Computed values

formula; system; functional; remark; reaction energy with the products still adsorbed, referenced to the separated reactants [eV]
bare Ru(0001); "reaction MoCl5 → MoCl5* (between the inhibitors) at a full inhibitor layer of ethanol (bound by EtOH → C2H5O* + ½ H2; 5.7 per nm²), 1.57 nm² cell"; optB88-vdW//r2SCAN+rVV10; "not checked against measurements; the inhibitors move aside, over an unknown barrier"; -2.29